First-principles data

CdGeO3 in R-3c / PBEsol / electron band mass 0.18 mₑ
wurtzite BeSe in P63mc, -1.5% biaxial strain in the (0001) plane / PBEsol / theoretical bandgap 2.87 eV [lab value: unstrained BeSe (adamantine, F-43m): band gap 4.3 eV (300 K)]
monoclinic NbSe2Br2 in C2/m, #12, under biaxial strain of +3.6% in the (001) plane, other dimensions fixed / HSE06@PBE / theoretical bandgap 1.23 eV
tetragonal LaYCr2O6 in P4/mmm, #123 / LDA (remark: not the ground state) / largest single-site spin moment (m_max) 2.789 μ_B
Mn2Fe2PdNi3 in P4mm, +0.75% uniaxial strain along [001] / PBEsol / atomic volume 11.9 A^3/atom
hexagonal indium arsenide in P6_3mc, #186, same cell size and shape as InSb / PBEsol / theoretical bandgap 0.00 eV [lab value: unstrained InAs (phase not stated): band gap 0.36 eV (typical value)]
cubic tantalum in Im-3m, #229 / PBEsol / lattice parameter a 3.282 Å / mass per unit volume 16.99 g/cm³ / average nearest-neighbor distance 2.843 Å / minimum distance from Ta to its nearest neighbors 2.843 Å / longest Ta bond length in the first coordination shell 2.843 Å [lab value: a = 3.3 Å (bcc, 298 K), density 16.654 g/cm³ (at STP)]
rhombohedral ordered GaTe0.25Se0.5S0.25 in R3m, #160 / LDA / atomic volume 24.4 A^3/atom
tetragonal Ba4BiSb in I4mm, #107, biaxially strained by -2.4% in the (001) plane / PBE / DOS near EF (about ±0.2 eV) 0.662 states/eV per atom / energy relative to the unstrained structure 6.739 meV per atom / mean in-plane normal stress in the tension-positive convention -1.017 GPa
Ta3W2C5 in C2/m, -1.5% biaxial strain in the (001) plane / PBEsol / DOS near EF (about ±0.2 eV) 0.366 states/eV per atom / energy relative to the unstrained structure 11.73 meV per atom / mean in-plane normal stress in the tension-positive convention -11.37 GPa
CoPt3Ge4 in Pm / PBE / lattice parameter a 5.609 Å / unit-cell parameter b 3.681 Å / cell parameter along the c axis 6.160 Å / mass per unit volume 12.20 g/cm³ / average nearest-neighbor distance 2.454 Å / angle between the a and c axes of the conventional cell 90.17 °
Sb2SeTe2, sheet, +2.4% biaxial strain in its plane / HSE06 / VBM depth below vacuum 5.52 eV
InGa3Te4 in P3m1 / LDA / formation energy -0.29 eV atom⁻¹
rock-salt magnesium selenide in Fm-3m, #225, biaxially strained by -1.2% in the (111) plane / PBE / atomic volume 20.5 A^3/atom
cubic nickel in Fm-3m, #225 / WC / Debye temperature (elastic) 515.6 K [lab value: Debye temperature 450 K (low-temperature value)]
In2Ga3YN6 in P3m1, +1.5% biaxial strain in the (0001) plane / HSE06@PBE / theoretical bandgap 1.53 eV